Simulation summary

a 4-layer stack of GaSe in AbbA BaaB AccA CaaC stacking, sites lettered from the bottom, anions in capitals by rev-vdW-DF2 with spin-orbit coupling (remark: not checked against measurements) -> average electrostatic potential at the atoms of layer 2 relative to those of layer 1 (layers numbered from the bottom) 12.8 mV, average electrostatic potential at the atoms of layer 3 relative to those of layer 2 (layers numbered from the bottom) -24.7 mV, average electrostatic potential at the atoms of layer 4 relative to those of layer 3 (layers numbered from the bottom) -11.5 mV